Computed values

Within LDA on r2SCAN+rVV10 geometries, a free-standing (111) slab of polar orthorhombic (Pca21) HfO2 with 5 cation layers (top and bottom surfaces each with 4 adsorbed H2O per 45 Å² cell, polar direction c) (remark: not checked against measurements; some molecules are loosely bound and turn easily; sensitive to the arrangement of H) is found to have a vacuum level difference between the polar faces (positive minus negative) of -1.51 eV.